Computed values

ordered In0.25Ga0.75Sb (Pm, No. 6), ε_[001] = -3%, uniaxial | PBE | first-shell Sb bond distance (max.): 2.847 Å | average transverse strain: 0.761 %
In3GaAsSb3 (Pmm2) | r²SCAN | first-shell Sb bond distance (max.): 2.814 Å
SbSI (Pnma), +1% biaxial strain in the (001) plane | PBE+D3(BJ) | first-shell Sb bond distance (max.): 2.695 Å | strain perpendicular to the (001) plane: -0.810 %
Bi2Sb (C2/m), +2% uniaxial strain along [001] | PBEsol | first-shell Sb bond distance (max.): 3.366 Å | average transverse strain: -1.000 %
BiSbSe3 (Cc, No. 9), ε_biax = +1% in the (100) plane | PBE | first-shell Sb bond distance (max.): 2.745 Å | strain perpendicular to the (100) plane: -0.892 %
Sb2Se3 (Pnma, No. 62), ε_biax = -2% in the (100) plane | PBE+D3(BJ) | first-shell Sb bond distance (max.): 3.044 Å | strain perpendicular to the (100) plane: 2.211 %
Pb2SbNbO6 (Amm2, No. 38) | PBEsol | first-shell Sb bond distance (max.): 2.098 Å
BiSb (P2/c, No. 13), ε_biax = +0.5% in the (001) plane | PBEsol | first-shell Sb bond distance (max.): 3.502 Å | strain perpendicular to the (001) plane: -0.046 %
GaInPSb (Pmm2, No. 25), ε_biax = -2.4% in the (001) plane | PBE | first-shell Sb bond distance (max.): 2.788 Å | strain perpendicular to the (001) plane: 2.182 %
InGaAl2Sb4 (Pmm2), at 3 GPa | PBEsol | first-shell Sb bond distance (max.): 2.761 Å | relative change in volume ΔV/V_0: -5.121 %
InAlB2Sb4 (Cm), -2% biaxial strain in the (001) plane | PBEsol | first-shell Sb bond distance (max.): 2.681 Å | strain perpendicular to the (001) plane: 1.788 %
Sn3In5Au3Sb (Amm2, No. 38), ε_biax = -1.5% in the (001) plane | PBEsol | first-shell Sb bond distance (max.): 3.127 Å | strain perpendicular to the (001) plane: 2.191 %
HfWSbP (Imm2) | PBE | first-shell Sb bond distance (max.): 2.893 Å
GaAl3Sb2As2 (Cmm2, No. 35), ε_biax = +2.4% in the (001) plane | PBEsol | first-shell Sb bond distance (max.): 2.651 Å | strain perpendicular to the (001) plane: -2.413 %
BiSb3Te6 (Cm, No. 8), ε_biax = +2% in the (100) plane | PBE+D3(BJ) | first-shell Sb bond distance (max.): 3.305 Å | strain perpendicular to the (100) plane: -2.127 %
AlSb (Cmcm, No. 63), ε_[010] = -1.5%, uniaxial | PBEsol | first-shell Sb bond distance (max.): 2.853 Å | average transverse strain: 0.443 %